{"formula": "(101̄0)-oriented ordered Sc₀.₅In₀.₅N surface", "sg": "R3̄m, No. 166", "case": "d_slab = 5.6 Å", "xc": "DFT-PBEsol", "surface formation energy [J m-2]": 2.6}
{"formula": "(001)-oriented NbPS surface", "sg": "Immm, No. 71", "case": "d_slab = 12.0 Å", "xc": "DFT-r2SCAN", "remark": "doubtful: it includes the strain energy of another functional's geometry", "surface formation energy [J m-2]": 1.3}
{"formula": "(100)-oriented AlSc₅N₆ surface", "sg": "C2/m, No. 12", "case": "d_slab = 13.4 Å", "xc": "DFT-PBE", "mean NN distance [Å]": 2.164, "z_max − z_min of the slab's atomic positions [Å]": 11.03, "closest atom–atom distance [Å]": 2.101}
{"formula": "BiZnCaF", "sg": "P4/nmm, No. 129", "case": "neutral antisite Ca on the Zn sublattice, 32-atom supercell, elemental reference states", "xc": "DFT-PBEsol", "defect formation enthalpy ΔH_f [eV]": -0.8}
{"formula": "Al₃Mg", "sg": "Cmmm, No. 65", "xc": "DFT-PBE", "electronic density of states near the Fermi level (within about 0.4 eV) [states/eV per atom]": 0.344}
{"formula": "zinc germanium dinitride (ZnGeN₂)", "sg": "P3m1, No. 156", "case": "neutral antisite Zn on the Ge sublattice, 36-atom simulation cell", "xc": "DFT-r2SCAN", "net μ_spin per cell [μB]": 0.000, "highest spin magnetic moment among all atomic sites [μB]": 0.000}
{"formula": "(112̄0)-oriented ZnHgSeTe surface", "sg": "P3m1, No. 156", "case": "d_slab = 4.3 Å", "xc": "PBE+D3", "remark": "doubtful: it includes the strain energy of another functional's geometry", "surface formation energy [J m-2]": 0.3}
{"formula": "antimony tritelluride (Sb₂Te₃)", "case": "P dopant on a Te site (3-fold site) in a sheet, P doping level: 16.7%", "xc": "DFT-r2SCAN", "calculated largest E_g near the Fermi energy [eV]": 0.807, "calculated gap between the highest occupied and lowest unoccupied levels [eV]": 0.000}
{"formula": "Pb₄S₂SeTe", "sg": "P2/m, No. 10", "xc": "optB88-vdW", "remark": "doubtful", "hole eff. mass (directional harmonic avg.) [m₀]": 0.135}
{"formula": "(110)-oriented Zr₅CN₄ surface", "sg": "I4/mmm, No. 139", "case": "d_slab = 9.2 Å", "xc": "DFT-PBE", "surface formation energy [J m-2]": 1.4}
{"formula": "(112̄0)-oriented hcp yttrium surface", "case": "d_slab = 9.0 Å", "xc": "DFT-PBEsol", "E_vac − E_F [eV]": 3.0, "lab value": "Y (P63/mmc): work function 3.07 eV (thermionic)"}
{"formula": "Na2CuTiS4", "sg": "P-6m2", "case": "Ta substituting for Ti, 1 in 4", "xc": "AM05", "remark": "doubtful: it includes the strain energy of another functional's geometry", "substitution energy E_sub [eV]": 0.7}
{"formula": "TiSnS4", "sg": "C2/m", "case": "sheet, 1 layer", "xc": "DFT (LDA)", "remark": "doubtful", "E_vac − E_F [eV]": 6.5}
{"formula": "Al₄GaInN₆", "sg": "Cm, No. 8", "case": "neutral Al vacancy (site 1 of 4), 24-atom simulation cell", "xc": "DFT-r2SCAN", "calculated largest E_g near the Fermi energy [eV]": 1.097, "calculated gap between the highest occupied and lowest unoccupied levels [eV]": 0.147}
{"formula": "calcite calcium carbonate", "case": "neutral C vacancy, 40-atom supercell, elemental reference states", "xc": "MACE-MPA-0 (machine-learned potential)", "defect formation enthalpy ΔH_f [eV]": 9.3}
{"formula": "Mo₄TaSc", "sg": "F4̄3m, No. 216", "case": "neutral Mo vacancy, 24-atom supercell, elemental reference states", "xc": "DFT-PBE", "defect formation enthalpy ΔH_f [eV]": 2.9}